Re2Al (I4/mmm), 0.2 at.% excess Re | PBEsol + transition-state theory with an assumed prefactor (remark: the same calculation in r2SCAN missed its lab check on diffusion in compounds; the path's top is no true saddle, so the barrier is a little low; a lower path may exist) | Arrhenius activation energy of the basal-plane mass-transport diffusion coefficient of Re (not the tracer coefficient) at 300 °C 5.25 eV | log10 of the mass-transport (not tracer) diffusion coefficient of Re in cm²/s at 100 °C in the basal plane -70.5 | log10 of the mass-transport (not tracer) diffusion coefficient of Re in cm²/s at 300 °C in the basal plane -45.7 | log10 of the mass-transport (not tracer) diffusion coefficient of Re in cm²/s at 400 °C in the basal plane -38.9